Calculated properties

TlAs (201) surface [C2/m] by r²SCAN => surface energy γ 0.20 J/m2